formula; case; theory; nearest-neighbor Sb-C distance (charge state +1) [Å]; Sb off-site displacement, q = +1 [Å]
beta-SiC; Sb replacing Si (Sb_Si); HSE06 hybrid DFT; 2.05; 0.00